Simulation summary

Formula	System	Theory	Remark	Result
α-cristobalite SiO2(101) with 4.9 NH2 per nm²	etch step (*O)2SiF2 + HCl(g) → (*O)SiClF2 + *OH (HCl breaking the Si-O back bond; once the site has reacted with 1 HF), 1.63 nm² cell	r²SCAN+rVV10	the surface is metastable, as it has a lower form	highest occupied level of the slab (before the step, relative to vacuum) -6.10 eV; lowest unoccupied level of the slab (before the step, relative to vacuum) -0.73 eV; change in the cell's outward dipole (with the products adsorbed, from the surface before the step) -0.02 e Å
germanium (100) surface in the 2×1 reconstruction with one hydrogen atom at each end of every dimer	etch step (*Ge)2GeBr2 → the surface without it + GeBr2(g) (GeBr2 leaving; once the site has reacted with 1 HBr), simulation cell of 1.28 nm²	r²SCAN+rVV10	its k-points omit Γ, so the gap may be too wide	highest occupied level of the slab (before the step, relative to vacuum) -5.22 eV; lowest unoccupied level of the slab (before the step, relative to vacuum) -3.74 eV; highest occupied level of the slab (after the step, with any gaseous product gone, relative to vacuum) -5.07 eV; lowest unoccupied level of the slab (after the step, with any gaseous product gone, relative to vacuum) -4.61 eV
4H-SiC(0001):H (1 H per top Si)	etch step (*C)3Si• + HCl(g) → (*C)3SiCl + H(g) (the dangling bond taking Cl from HCl), simulation cell of 0.98 nm²	r²SCAN+rVV10	on the hexagonally stacked one of this polytype's two terraces	highest occupied level of the slab (before the step, relative to vacuum) -5.37 eV; lowest unoccupied level of the slab (before the step, relative to vacuum) -3.63 eV; change in the cell's outward dipole (at the transition state, from the surface before the step) -0.06 e Å
a-Si<sub>2</sub>N<sub>2</sub>O (1.7 NH<sub>2</sub> nm⁻², 3.4 OH nm⁻², 3.4 NH nm⁻²)	etch step (*NH)(*O)SiF2 + HCl(g) → (*NH)SiClF2 + *OH (HCl breaking the Si-O back bond; once the site has reacted with 1 HF), reacting Si with initial Si–F 1.58, 1.60 Å, Si–O 1.62 Å and Si–N 1.68 Å, 1.62 Å bond cleaved, 1.18 nm² supercell	r²SCAN+rVV10	one patch of a glass that a learned potential made; one site of one small amorphous model; the surface is metastable, as it has a lower form	highest occupied level of the slab (before the step, relative to vacuum) -5.51 eV; lowest unoccupied level of the slab (before the step, relative to vacuum) -1.11 eV